With r2SCAN, we obtain for Pb3Sn2S5(010) surface (C2/m, #12) (11.7 Å thin film) a mean NN distance of 2.627 angstrom, a slab thickness between the outermost nuclei of 9.145 angstrom and a minimum interatomic distance of 2.541 angstrom.